First-principles data

According to LDA, hexagonal AlS in P6_3/mmc, No. 194 has an average volume per atom of 20.8 Å3/atom.

At the HSE06 level, trigonal Hg2Cd3MgS6 in P3m1, No. 156 shows an average volume per atom of 25.2 Å3/atom.

According to PET-OMat-S (machine-learned potential), tetragonal Ni2CuMgC in P4/mmm, No. 123 has an average volume per atom of 11.4 Å3/atom.

At the HSE06 level, trigonal In3N2P in P3m1, No. 156 (under uniaxial strain of +1% in the [11-20] direction) shows an average volume per atom of 18.5 Å3/atom.